Simulation summary

According to PBEsol0, PbCaGeO4 (Fdd2, orthorhombic) (remark: doubtful: the cell and its end members may not have kept one structure) has an excess enthalpy over a mechanical mixture of Fddd Ca2GeO4 and Fddd Pb2GeO4 of -1.139 meV per atom.